Simulation summary

HgPb2Sn2Te5 in Imm2 / AM05 (remark: doubtful: it includes the strain energy of another functional's geometry) / ΔE_f -0.25 eV per atom
Be3S5SeZn3 in P3m1 / r2SCAN / ΔE_f -1.01 eV per atom
BeHg3SeTe3 in Pmm2 / PET-OMAD-S (machine-learned potential) / ΔE_f -0.19 eV per atom
ordered Hf0.5Zr0.5RuP in P-4m2 / SCAN+rVV10 / ΔE_f -0.70 eV per atom
Cd4Li5 in P-3m1 / SCAN+rVV10 (remark: doubtful: it includes the strain energy of another functional's geometry) / ΔE_f -0.30 eV per atom
Cs2HgSe4Si in I-4 / r2SCAN / ΔE_f -0.92 eV per atom
ordered VI1.25Br0.75 in Cm / r²SCAN+D3(BJ) (remark: not the ground state) / ΔE_f -1.20 eV per atom
BiTeV in Pmn21 / LDA (remark: not the ground state) / ΔE_f -0.03 eV per atom
BeAl2Te3Se in P1 / WC (remark: doubtful: it includes the strain energy of another functional's geometry) / ΔE_f -0.48 eV per atom
SeTa2 in P4/nmm / r²SCAN+D3(BJ) / ΔE_f -0.53 eV per atom
CrNNb in P4/nmm / PBEsol / ΔE_f -0.90 eV per atom
BaCoO8Si2Sr2 in P-3m1 / HSE06 / ΔE_f -2.89 eV per atom
ordered GeS0.75Se0.75Te0.5 in P3m1 / LDA (remark: doubtful: it includes the strain energy of another functional's geometry) / ΔE_f -0.10 eV per atom
CaPSc in P4/nmm / HSE06 (remark: doubtful: it includes the strain energy of another functional's geometry) / ΔE_f -1.01 eV per atom
Al2AsPSe6Te2 in P1 / PBEsol / ΔE_f -0.24 eV per atom
Ba2Cd2P2O in I4/mmm / PBEsol / ΔE_f -0.92 eV per atom